Computed values

According to r2SCAN, an O atom (bonded to 2 In and 1 Ga; 3.36 Å from the defect) at an O vacancy with one H 4.2 Å away (charge -1; as H on metal; the missing O was bonded to 4 Zn; the metals nearest to the vacant site are Zn at 1.5 Å, Zn at 1.7 Å, In at 2.1 Å, Zn at 2.7 Å and Zn at 3.3 Å) in amorphous mixed oxide of indium, gallium and zinc in the atomic proportions 1:1:4 (remark: not checked against measurements; a learned potential made the glass; it may ionize in a larger cell; metals trap two of the electrons, and in HSE06 such forms are almost never as stable as charge +1; without the cell's charged background, about 0.2 eV higher per unit of positive charge; with the core hole its sign may differ) has an initial-state O 1s binding-energy shift (relative to its element's mean in the defect-free film) of -0.32 eV and an initial-state O 1s binding-energy shift (relative to the same atom without the defect) of 0.01 eV. At the HSE06-D3(BJ)//r2SCAN+rVV10 with a ωB97M-V cluster correction level, the etch step (*Si)2(*SiCl)SiCl + ClF(g) → (*Si)2SiClF + *SiCl2 (ClF breaking the Si-Si dimer bond) on dimerized Si(100)-(2×1) with one terminal Si-Cl bond per dimer atom (supercell cross-section 1.18 nm²) (remark: r2SCAN+rVV10 missed its lab check on barriers; a lower path may exist; for an etchant aimed at that atom, though a free one may go elsewhere) shows an activation barrier (from the adsorbed state) of 0.65 eV, a transition-state energy (relative to the separated reactants) of 0.54 eV and an overall barrier (largest rise from any state to a later one) of 0.65 eV. According to r2SCAN, an O atom (bonded to 3 In and 1 Zn; 2.44 Å from the defect) at an O vacancy (charge 0; the missing O was bonded to 3 In and 1 Zn; nearest metals Zn at 1.6 Å, In at 2.1 Å, In at 2.3 Å, In at 2.8 Å and In at 2.9 Å) in amorphous In-Ga-Zn oxide (In:Ga:Zn = 5:1:6) (remark: such values missed their lab check; a learned potential made the glass) has a quadrupole coupling C_Q of ¹⁷O of 2.59 MHz and a field-gradient asymmetry η of 0.83. At the r2SCAN on HSE06 geometries level, a hafnium atom occupying a lanthanum lattice site next to a fluorine atom occupying an oxygen lattice site (HfLa–FO) in hexagonal La2O3 (P-3m1) (charge -1, spin 1/2, on the O site with 6 La at a mean 2.73 Å, about C1 symmetry, nucleus: O with 4 La at 2.32 to 2.39 Å, 2.37 Å from the atom with the most spin) (remark: the cell is far too small for this state; in a test radical the isotropic part was over 25% off the all-electron value) shows an isotropic ¹⁷O hyperfine coupling a of -4.24 MHz and an axial ¹⁷O hyperfine coupling b (A∥ = a + 2b) of -3.84 MHz.